First-principles data

| formula | space group | system | functional | remark | result |
|---|---|---|---|---|---|
| Ti4MoNi | P4/mmm | - | r2SCAN+rVV10 | - | density of states within about 0.4 eV of the Fermi level 1.320 states/eV per atom |
| BaIr2Sn2 | Fddd | - | DFT (PBEsol) | - | volume 24.6 Å³ per atom |
| MgSn2ZnO4 | Pm | neutral Mg-on-Sn antisite defect (site 1 of 2), pure-element reservoirs, 32-atom supercell | TM | doubtful: it includes the strain energy of another functional's geometry | defect formation energy -1.95 eV |
| Zn3Se2Te | C222 | In substituting for Zn (next to 3 Se and 1 Te), 1 in 12 | r2SCAN meta-GGA | - | substitution energy 1.39 eV |